| formula | symmetry | system | method | remark | result |
|---|---|---|---|---|---|
| CaY3CuAu3Si4 | P6_3/mmc | - | DFT-PBEsol | - | formation energy from the elements -0.80 eV/atom |
| Sc2Zr5N8 | R-3m | - | DFT-r2SCAN | - | net magnetization 0.00 μB/atom |
| Sr3U2N6 | C2/m | - | DFT-HSE06 | - | computed Eg^dir 2.56 eV |
| TaCo2Ru | P4/mmm | - | DFT-r2SCAN | - | largest site-resolved magnetic moment 1.43 μ_B; net magnetization 0.00 T; Fermi-level spin polarization magnitude 0.00 %; energy gain of the FM state over the most stable alternative spin configuration -63 meV per magnetic atom |
| Tl4Ru4O13 | R-3m | - | DFT-r2SCAN | - | K0 154 GPa |
| NbMo7 | P4/mmm | (113) surface plane | DFT-r2SCAN | - | surface energy σ 3.22 J/m2 |
| ThSn2O4 | I4/mmm | - | DFT-HSE06 | - | computed energy gap 1.27 eV |
| CaSnF6 | R-3 | - | r²SCAN+rVV10 | - | computed energy gap 6.57 eV |
| Y3Th2Sn3 | P63/mcm | (0001) surface | DFT-r2SCAN | on (0001), next to Th | dissociative adsorption barrier of gas-phase CH4 (r2SCAN) 0.74 eV; DFT-r2SCAN reaction barrier for CH4 dissociation from the adsorbed molecular precursor 0.87 eV; ETS for CH4 dissociation in r2SCAN 0.74 eV |
| Mn5Ge3 | P6_3/mcm | - | DFT-r2SCAN | - | product of bulk resistivity and electron mean free path 21.9 10⁻¹⁶ Ω m²; (ρλ)_min (best transport axis) 16.9 10⁻¹⁶ Ω m²; resistivity × electron MFP, worst axis 25.7 10⁻¹⁶ Ω m²; spin polarization of the current (negative for minority spin) 46 % |
| ZrSb3 | P2_1/m | (001) surface plane | r²SCAN+D3 | - | workfunction 4.08 eV |
| Hf4Ir2Pd2Sn2SbAs | R3m | (0001) surface plane | DFT-r2SCAN | - | surface energy σ 1.78 J/m2 |